## CrF<sub>6</sub>FeTl<sub>2</sub> in I4/mmm
DFT (PBEsol) results
largest spin moment on one atom: 3.276 μB

## B<sub>2</sub>Ba<sub>2</sub>CoO<sub>6</sub>(100) surface in C2/m, thickness t = 12.5 Å
PBEsol+U results
remark: not the ground state
largest spin moment on one atom: 2.756 μB